## rhombohedral CoV2RuO6 (R3), +2% biaxial strain parallel to (0001), zero out-of-plane strain
MACE-MPA-0 (machine-learned potential) results
strain energy: 9.689 meV/atom
mean in-plane stress σ_∥ (positive = tensile): 6.969 GPa